According to GGA-PBEsol, Ti3GaN2 (#194) has a near-Fermi-level density of states (DOS, window half-width ≈ 0.4 eV) of 0.476 states/eV per atom.

According to r²SCAN+rVV10, a neutral vanadium vacancy (Vac_V) (next to 1 S and 5 Se) in Mo2V2S5Se3 (#6) (simulation box of 24 atoms) (remark: doubtful: the cell, or its vacuum, may be too small for this result) has a near-Fermi-level density of states (DOS, window half-width ≈ 0.4 eV) of 0.354 states/eV per atom.

At the r²SCAN level, a neutral Ta vacancy in TaCo4Ag (F-43m) (24-atom cell) shows a near-Fermi-level density of states (DOS, window half-width ≈ 0.4 eV) of 0.926 states/eV per atom, a degree of spin polarisation around E_F of -51.84 %, a net spin magnetisation per cell of 25.6 Bohr magnetons and a largest local magnetic moment (spin contribution) of 1.860 Bohr magnetons.

According to HISS, a Zn substitutional on Cu (ZnCu) (site 1 of 2) in enargite-type Cu3SbS4 (site fraction 1/12) has a near-Fermi-level density of states (DOS, window half-width ≈ 0.4 eV) of 0.140 states/eV per atom.

According to HSE, Ti substituting for Sc in Sc2Ni3Zn (P63/mmc) (1 in 12) has a near-Fermi-level density of states (DOS, window half-width ≈ 0.4 eV) of 0.490 states/eV per atom.

At the HSE level, Y6BS5 (#12) shows a near-Fermi-level density of states (DOS, window half-width ≈ 0.4 eV) of 0.291 states/eV per atom.

At the r²SCAN level, La8As3P3N (R-3m) shows a near-Fermi-level density of states (DOS, window half-width ≈ 0.4 eV) of 0.546 states/eV per atom.

According to r²SCAN+D3(BJ)-ATM, a neutral O interstitial defect (O_i) in Ag3GaBi3S8 (#166) (simulation box of 30 atoms) has a near-Fermi-level density of states (DOS, window half-width ≈ 0.4 eV) of 0.264 states/eV per atom.

At the GGA-PBEsol level, InCu3Ni2Sn2 (#12) (remark: doubtful: the cells may differ in a second way, such as a distortion that only some of them made, so their differences needn't come from the stated change) shows a near-Fermi-level density of states (DOS, window half-width ≈ 0.4 eV) of 0.336 states/eV per atom.

At the r²SCAN level, Zn substituting for Cu in TiCoNiCu (Pmmm) (1 in 8) shows a near-Fermi-level density of states (DOS, window half-width ≈ 0.4 eV) of 0.518 states/eV per atom.

At the GGA-PBEsol level, Sb substituting for Si in La2Cr2CSi2 (I4/mmm) (25% Sb) shows a near-Fermi-level density of states (DOS, window half-width ≈ 0.4 eV) of 0.973 states/eV per atom.

According to MS-B86bl, FeNi2GeO6 (#146) has a near-Fermi-level density of states (DOS, window half-width ≈ 0.4 eV) of 0.263 states/eV per atom, a degree of spin polarisation around E_F of 80.30 % and a largest local magnetic moment (spin contribution) of 4.081 Bohr magnetons.

According to HISS, Ta2Mo3 (I4/mmm) has a near-Fermi-level density of states (DOS, window half-width ≈ 0.4 eV) of 0.472 states/eV per atom.

According to r²SCAN+rVV10, Zr8N2O (C2/m) has a near-Fermi-level density of states (DOS, window half-width ≈ 0.4 eV) of 0.559 states/eV per atom.

According to GGA-PBEsol, an In substitutional on Si (InSi) in TiNb2Si2 (#127) (site fraction 1/12) has a near-Fermi-level density of states (DOS, window half-width ≈ 0.4 eV) of 0.375 states/eV per atom.

At the mBEEF level, a neutral Se vacancy (site 2 of 5) in Ta2Mo2Se5Te3 (P3m1) (36-atom cell) shows a near-Fermi-level density of states (DOS, window half-width ≈ 0.4 eV) of 0.263 states/eV per atom, a degree of spin polarisation around E_F of -19.27 %, a net spin magnetisation per cell of 5.21 Bohr magnetons and a largest local magnetic moment (spin contribution) of 0.544 Bohr magnetons.

According to MS1, HfTi2TaN4 (#156) has a near-Fermi-level density of states (DOS, window half-width ≈ 0.4 eV) of 0.356 states/eV per atom.

According to r²SCAN, CaAg2SnGe (#63) has a near-Fermi-level density of states (DOS, window half-width ≈ 0.4 eV) of 0.332 states/eV per atom and a ΔE_mix vs. I4/mmm CaAg2Ge2 and I4/mmm CaAg2Sn2 of 12.85 meV/atom.

At the HSE level, C14 Laves phase KAg2 shows a near-Fermi-level density of states (DOS, window half-width ≈ 0.4 eV) of 0.275 states/eV per atom.

At the HISS level, a neutral Pt-on-Bi antisite defect (PtBi) (next to 1 Bi and 3 Pd) in PtPd3Bi8 (#148) (simulation box of 24 atoms) shows a near-Fermi-level density of states (DOS, window half-width ≈ 0.4 eV) of 0.376 states/eV per atom.

According to GGA-PBEsol, a neutral As vacancy in LiMnAs (P4/nmm) (24-atom cell) has a near-Fermi-level density of states (DOS, window half-width ≈ 0.4 eV) of 0.295 states/eV per atom and a largest local magnetic moment (spin contribution) of 3.562 Bohr magnetons.

According to GGA-PBEsol, a neutral Ir-on-Ni antisite defect (IrNi) in MgIr4NiGa2 (#123) (simulation box of 32 atoms) has a near-Fermi-level density of states (DOS, window half-width ≈ 0.4 eV) of 0.646 states/eV per atom, a degree of spin polarisation around E_F of -8.21 %, a net spin magnetisation per cell of 2.89 Bohr magnetons and a largest local magnetic moment (spin contribution) of 0.715 Bohr magnetons.

At the TM level, a neutral Mn vacancy (VMn) in YMn4Al8 (#139) (simulation box of 26 atoms) shows a near-Fermi-level density of states (DOS, window half-width ≈ 0.4 eV) of 0.694 states/eV per atom.

At the LAK level, a Ge substitutional on As (GeAs) in Ti4N2AsSb (#187) (site fraction 1/4) shows a near-Fermi-level density of states (DOS, window half-width ≈ 0.4 eV) of 0.511 states/eV per atom.

According to MS-PBEl, MnCo3Ru2 (Amm2) has a near-Fermi-level density of states (DOS, window half-width ≈ 0.4 eV) of 1.176 states/eV per atom.

According to TASK, a Mn substitutional on Au (MnAu) (next to 9 Au and 3 Sn) in zeta′-Au5Sn (site fraction 1/20) (remark: doubtful) has a near-Fermi-level density of states (DOS, window half-width ≈ 0.4 eV) of 0.237 states/eV per atom and a net spin magnetisation per cell of 4.92 Bohr magnetons.

According to r²SCAN+rVV10, a Cd substitutional on Pd (CdPd) in TiPd2 (#139) (site fraction 1/18) has a near-Fermi-level density of states (DOS, window half-width ≈ 0.4 eV) of 0.548 states/eV per atom.

At the GAM level, a neutral Se self-interstitial (Se_i) in Sc6PtSe2 (#189) (simulation box of 27 atoms) shows a near-Fermi-level density of states (DOS, window half-width ≈ 0.4 eV) of 0.865 states/eV per atom.

At the r²SCAN+D3(BJ)-ATM level, a C substitutional on B (CB) in Pd7B3 (#186) (site fraction 1/12) shows a near-Fermi-level density of states (DOS, window half-width ≈ 0.4 eV) of 0.328 states/eV per atom.

According to r²SCAN, a neutral Ti-on-Ru antisite defect (TiRu) in Ti4RuCoCu2 (#99) (simulation box of 32 atoms) (remark: doubtful) has a near-Fermi-level density of states (DOS, window half-width ≈ 0.4 eV) of 0.760 states/eV per atom, a degree of spin polarisation around E_F of -5.56 %, a net spin magnetisation per cell of 4.521 Bohr magnetons and a largest local magnetic moment (spin contribution) of 1.722 Bohr magnetons.

According to HISS, Y2AgNi3Ge4 (#21) has a near-Fermi-level density of states (DOS, window half-width ≈ 0.4 eV) of 0.301 states/eV per atom.

At the SG4 level, In4GeS3 (#59) shows a near-Fermi-level density of states (DOS, window half-width ≈ 0.4 eV) of 0.238 states/eV per atom.